DFT results

r²SCAN ΔSCF on r²SCAN+rVV10 geometries gives a C atom (in a molecule with no bond to the surface; bonded to H and 2 C; one of 5 alike) of intact adsorbed aniline on α-cristobalite SiO$_{2}$(101) surface with 4.9 single silanol groups per nm² (coverage 0.61 per nm²) (remark: not checked against measurements) a core-level C 1s binding-energy shift (relative to C bonded to H and 2 C in gaseous aniline, 1.39 and 1.39 Å from its heavy neighbours) of 0.15 eV, an initial-state part of the C 1s shift (relative to C bonded to H and 2 C in gaseous aniline, 1.39 and 1.39 Å from its heavy neighbours) of 0.81 eV and a final-state (screening) part of the C 1s shift (relative to C bonded to H and 2 C in gaseous aniline, 1.39 and 1.39 Å from its heavy neighbours) of -0.66 eV.